First-principles data

Task: estimate the PBE+D3(BJ) result for SbVSe4 [P-6m2, #187].
Answer: magnetic moment 0.15 μB/atom

Task: estimate the PBEsol result for Mg2TiGeO6 [R3, #146].
Answer: lowest optical phonon at the zone centre (negative if imaginary) 197.8 cm⁻¹

Q: What does PBEsol give for SrPbHf2O6 [Amm2, #38]?
A: The volume is 13.7 Å³/atom.

Task: estimate the PET-OMat-S (machine-learned potential) result for Al2NP [P3m1, #156] (under 15 GPa).
Answer: lowest optical phonon at the zone centre (negative if imaginary) 187.1 cm⁻¹

Q: What does LDA give for ordered In0.6Ga0.4Sb [R3m, #160] ((0001) plane strained biaxially by -0.75%) (remark: doubtful)?
A: The density of states within about 0.2 eV of the Fermi level is 0.023 states/eV per atom.

Task: estimate the LDA result for SiSSe [P3m1, #156].
Answer: formation energy -0.52 eV/atom

Task: estimate the WC result for LaH2F [P6/mmm, #191] (remark: doubtful).
Answer: hole mass (harmonic mean over directions) 0.361 m_e

Task: estimate the rev-vdW-DF2 result for germanium carbide [P6_3/mmc, #194].
Answer: electron effective mass 0.10 m_e

Q: What does TPSS give for ordered Sn0.75Si0.25O2 [R-3, #148]?
A: The calculated smallest direct gap is 1.179 eV.

Task: estimate the HSE06 result for EuB6 [Pm-3m].
Answer: largest spin moment on one atom 6.664 μB

Q: What does LDA give for CuCoS2 [R-3m, #166]?
A: The density of states within about 0.2 eV of the Fermi level is 0.627 states/eV per atom and the mean Fermi velocity is 2.786 10⁵ m/s.

Q: What does vdW-DF-C09 give for HfZr2Nb2O10 [R-3m] (+2% biaxial strain in the (0001) plane, other dimensions held)?
A: The calculated band gap is 0.00 eV.